Calculated properties

## amorphous InGaZnO4, O atom (of a hydroxyl; neighbours In at 2.18 Å (which has 5 O), In at 2.23 Å (6 O), In at 2.52 Å (6 O); H at 0.970 Å; 0.97 Å from the defect) at interstitial H (charge +1; as a hydroxyl; nearest metals In at 2.6 Å, In at 2.6 Å, In at 2.8 Å, Ga at 3.3 Å and In at 3.3 Å), 1 eV broadening, energy scale calibrated to ZnO's measured peak
r²SCAN with a full core hole results
remark: not checked against measurements; a learned potential made the glass
oxygen K-edge photoabsorption cross section at peak 1 of 3: 1.89 Mb
O K-edge XAS peak cross-section (peak 2 of 3): 0.79 Mb
oxygen K-edge X-ray absorption cross section at peak 3 of 3: 0.47 Mb

## amorphous In<sub>2</sub>O<sub>3</sub>, O atom (neighbours In at 2.06 Å (which has 6 O), In at 2.07 Å (5 O), In at 2.23 Å (6 O)), defect-free, melt-quenched sample 4, broadened by 1 eV, energy scale aligned to the experimental peak of ZnO
r²SCAN with half a core hole results
remark: not checked against measurements; a learned potential made the glass
oxygen K-edge photoabsorption cross section at peak 1 of 2: 1.21 Mb
O K-edge XAS peak cross-section (peak 2 of 2): 0.88 Mb

## amorphous In-Ga oxide (In:Ga = 3:1), O atom (neighbours In at 2.18 Å (which has 5 O), In at 2.26 Å (6 O), In at 2.27 Å (5 O), In at 2.31 Å (6 O)), defect-free, quenched sample 2, 1 eV broadening, energy scale calibrated to ZnO's measured peak
r²SCAN with half a core hole results
remark: not checked against measurements; a learned potential made the glass
oxygen K-edge photoabsorption cross section at peak 1 of 3: 1.15 Mb
O K-edge XAS peak cross-section (peak 2 of 3): 1.14 Mb
oxygen K-edge X-ray absorption cross section at peak 3 of 3: 0.41 Mb

## amorphous oxide with a metal composition of In:Ga:Zn = 1:1:2, O atom (neighbours Ga at 1.87 Å (which has 4 O), Zn at 1.99 Å (3 O), Zn at 2.14 Å (4 O), In at 2.17 Å (6 O)), defect-free, melt-quenched sample 2, broadened by 1 eV, energy scale aligned to the experimental peak of ZnO
r²SCAN with a full core hole results
remark: not checked against measurements; a learned potential made the glass
oxygen K-edge photoabsorption cross section at peak 1 of 2: 1.15 Mb
O K-edge XAS peak cross-section (peak 2 of 2): 1.07 Mb

## amorphous oxide with a metal composition of In:Ga:Zn = 5:1:3, O atom (neighbours Zn at 1.92 Å (which has 4 O), Ga at 1.94 Å (5 O), In at 2.19 Å (5 O), In at 2.35 Å (6 O); 3.21 Å from the defect) at an O vacancy (charge +2; the missing O was bonded to 1 Ga and 2 Zn; nearest metals Zn at 2.4 Å, Ga at 2.5 Å, Zn at 2.7 Å, Zn at 3.0 Å and Zn at 3.4 Å), broadening of 1 eV, energy axis shifted so the ZnO peak matches experiment
r²SCAN with a full core hole results
remark: not checked against measurements; a learned potential made the glass; includes a lasting rearrangement of the glass
oxygen K-edge photoabsorption cross section at peak 1 of 3: 1.00 Mb
O K-edge XAS peak cross-section (peak 2 of 3): 0.76 Mb
oxygen K-edge X-ray absorption cross section at peak 3 of 3: 0.76 Mb